First-principles data

Q: What does DFT (r2SCAN) give for MgNpTiO6 in P42nm?
A: The net magnetic moment μ is 0.00 μB/atom.

Task: estimate the r2SCAN+U result for NiY₂SiO₆ in C2/m, monoclinic.
Answer: net magnetic moment μ 0.00 μB/atom

Q: What does r2SCAN+rVV10 give for Pb₂Sr₆NF in P4/mmm, tetragonal?
A: The K0 is 40 GPa.

Q: What does hybrid DFT (HSE06) give for gallium(III) arsenide (GaAs)?
A: The computed smallest valence-to-conduction band separation at the same k-point is 1.36 eV.
Measurements on it find a band gap of 1.43 eV (bulk).

Q: What does r2SCAN+U give for MnO in P63/mmc?
A: The volumetric mass density is 5.36 g cm⁻³.
Experiment gives MnO (manganosite, Fm-3m) a density of 5.4 g/cm³.

Task: estimate the DFT (r2SCAN) result for the (02-21) surface of NiTi6N7 in R-3.
Answer: surface formation energy 1.71 J/m^2

Task: estimate the r2SCAN+rVV10 result for TaAuSbS₅ in P1̄, triclinic.
Answer: average volume per atom 26.5 Å³/atom

Task: estimate the DFT (r2SCAN) result for the (100) surface of Si₇C in P4̄3m, cubic.
Answer: surface formation energy 1.34 J/m^2

Task: estimate the DFT (r2SCAN) result for InWBa₃P₄ in P2₁/c, monoclinic.
Answer: heat of formation -0.88 eV/atom

Q: What does DFT (r2SCAN) give for clinopyroxene magnesium metagermanate?
A: The net magnetic moment μ is 0.00 μB/atom.

Task: estimate the G0W0 with the Bethe-Salpeter equation (from r2SCAN) result for magnesium tetraborate (MgB₄O₇) in Ama2, orthorhombic.
Answer: computed optical band gap (G0W0-BSE) 9.95 eV, lowest G₀W₀-BSE excitation energy at Q = 0 9.95 eV and computed exciton binding energy included in the optical gap 0.73 eV

Task: estimate the DFT (r2SCAN) result for Au₂BaSiS₄ in P422, tetragonal.
Answer: heat of formation -0.98 eV/atom

Task: estimate the G0W0@r2SCAN, before the exciton result for BeHgSe₂ in I4̄2d, tetragonal.
Answer: computed fundamental gap from G0W0 without electron–hole interaction 2.11 eV

Q: What does HSE06+D3 give for Mn5S8 in F-43m?
A: The computed bandgap is 0.00 eV.

Task: estimate the DFT (r2SCAN) result for SrMn3HfN5 in R3m (remark: the magnetic order is undecided).
Answer: net magnetic moment μ 0.00 μB/atom

Q: What does r2SCAN+rVV10 give for NiSb₂S₄ in R3̄m, rhombohedral?
A: The volumetric mass density is 4.85 g cm⁻³ and the E_coh is 3.54 eV/atom.

Q: What does DFT (r2SCAN) give for CuCoFe₂ in P4/mmm, tetragonal?
A: The largest local moment is 3.05 μB, the volume magnetization μ0M is 1.94 T, the abs(P(EF)) is 49 % and the energy of the lowest non-ferromagnetic order relative to the ferromagnetic state is 50 meV per magnetic atom.

Q: What does DFT (r2SCAN) give for W₂CuO₆ in P1, triclinic?
A: The average volume per atom is 13.6 Å³/atom.

Task: estimate the r2SCAN+rVV10 result for RbH₂SeI in Pmma, orthorhombic.
Answer: volumetric mass density 3.12 g cm⁻³, energy above the convex hull of competing phases 35 meV atom⁻¹ and E_coh 2.59 eV/atom

Q: What does DFT (r2SCAN) give for Cu7O3 in P4/mmm?
A: The volumetric mass density is 5.97 g cm⁻³, the energy above the convex hull of competing phases is 299 meV atom⁻¹, the E_coh is 3.74 eV/atom and the N(EF) is 0.18 per eV per atom.

Q: What does r2SCAN+rVV10 give for InBS₃ in P1̄, triclinic?
A: The volumetric mass density is 3.61 g cm⁻³, the energy above the convex hull of competing phases is 31 meV atom⁻¹ and the E_coh is 4.23 eV/atom.

Q: What does r2SCAN+DMFT at 600 K with a fixed double counting, paramagnetic give for Fe2TiSb in Fm-3m (double counting: fixed, bands: r2scan, kelvin: 600)?
A: The DMFT gap in the paramagnetic phase is 0.0 eV, the largest long-lived local moment along one axis in paramagnetic DMFT is 0.80 μB and the largest DMFT instantaneous local moment m_inst along the spin quantisation axis is 1.78 μB.

Task: estimate the DFT (r2SCAN) result for alpha-rhombohedral elemental boron.
Answer: volumetric mass density 2.48 g cm⁻³, energy above the convex hull of competing phases 0 meV atom⁻¹ and E_coh 6.19 eV/atom
In experiments on B (phase not stated), the density is 2.34 g/cm³ (at STP). In experiments on B (β-rhombohedral, R-3m), the cohesive energy is 570 kJ/mol (enthalpy of sublimation).

Task: estimate the r2SCAN+rVV10 result for the (011̄3) surface of SnTeS₄ in P3̄m1, trigonal.
Answer: surface formation energy 0.36 J/m^2

Q: What does r2SCAN+rVV10 give for GaMnMg₂LaP₄ in P2₁/c, monoclinic?
A: The volumetric mass density is 3.51 g cm⁻³ and the E_coh is 3.98 eV/atom.

Q: What does r2SCAN+rVV10 give for SnTiSc₂O₆ in Ibca, orthorhombic?
A: The computed bandgap is 0.28 eV.

Task: estimate the r2SCAN+rVV10 result for WScP₂ in P3, trigonal.
Answer: net magnetic moment μ 0.00 μB/atom

Q: What does r2SCAN+rVV10 give for V₂RuO₇ in Pa3̄, cubic?
A: The net magnetic moment μ is 0.20 μB/atom.

Task: estimate the r2SCAN+DMFT at 600 K with a fixed double counting, paramagnetic result for PtPd₆Fe in Fm3̄m, cubic (double counting: fixed, bands: r2scan, kelvin: 600).
Answer: DMFT gap in the paramagnetic phase 0.0 eV, largest long-lived local moment along one axis in paramagnetic DMFT 3.16 μB and largest DMFT instantaneous local moment m_inst along the spin quantisation axis 3.25 μB

Task: estimate the DFT (r2SCAN) result for silver orthovanadate (Ag₃VO₄) in P4̄2₁c, tetragonal.
Answer: computed smallest valence-to-conduction band separation at the same k-point 1.57 eV

Task: estimate the DFT (r2SCAN) result for V₂Hf in I4₁/amd, tetragonal.
Answer: volumetric mass density 9.26 g cm⁻³, E_coh 5.21 eV/atom and N(EF) 1.238 per eV per atom
As measured, V2Hf (Laves C15, Fd-3m) has a density of 9.3 g/cm³.

Q: What does r2SCAN+U give for Cd4NiO5 in C2/m?
A: The shear modulus G is 58 GPa and the E is 156 GPa.